Computed values

Cu2NCl [P-4m2]
functional: DFT (PBEsol)
computed band gap: 0.00 eV

Pb3HfTi2O9 [P-3m1]
functional: mBJ
computed smallest direct gap: 2.974 eV